First-principles data

We ran PBEsol on ordered PtAs0.5P1.5 [No. 4] and found that its formation enthalpy is -0.71 eV/atom.
When Mg5SSe4 [Immm] is calculated with r²SCAN, the transverse elastic wave velocity in the polycrystal is 3.518 km s⁻¹ and the Debye temperature (elastic) is 428.1 K.
When W2NiAl3 [R-3m] (-4.5% uniaxial strain along [0001]) is calculated with r²SCAN, the average lateral strain is 1.141 %.
We ran r²SCAN on Ca2OBrI [C2/m] and found that its softest optical mode frequency at q = 0 (negative if unstable) is 45.02 1/cm, its average high-frequency dielectric constant is 3.293 and its n_avg (long-wavelength limit, mean over directions) is 1.815.
We ran r²SCAN on Sc3GaInN5 [Imm2] and found that its volume per atom is 11.3 Å³/atom.
We ran PBEsol on ZnAu2Sn [No. 6] (remark: without LO-TO splitting) and found that its ω_max(Γ) is 165 1/cm.
When MgZnPbSnSe4 [No. 10] is calculated with r²SCAN, the formation enthalpy is -0.72 eV/atom.
We ran OFR2 on ScGeSe3 [Cmc21] and found that its electronic density of states near the Fermi level (within about 0.2 eV) is 0.258 states/eV per atom.
When Ag2AsS3 [No. 44] is calculated with HSE06 (remark: doubtful: it relaxed to a cell whose proportions differ from the given one's by over 8%), the electronic density of states near the Fermi level (within about 0.2 eV) is 0.073 states/eV per atom.
We ran PBEsol on CaAu2GaAl [I-4m2] and found that its volume per atom is 19.9 Å³/atom.
When Zn3MoO6 [No. 146] (-1% equibiaxial strain in (0001)) is calculated with r²SCAN, the softest optical mode frequency at q = 0 (negative if unstable) is 65.64 1/cm, the average high-frequency dielectric constant is 5.632, the n_avg (long-wavelength limit, mean over directions) is 2.373 and the refractive index difference ne − no is -0.078.
When La3ScS [No. 221] is calculated with r²SCAN, the a is 5.580 Å, the mass density is 4.719 g/cm3 and the mean nearest-neighbour (NN) spacing is 3.021 Å.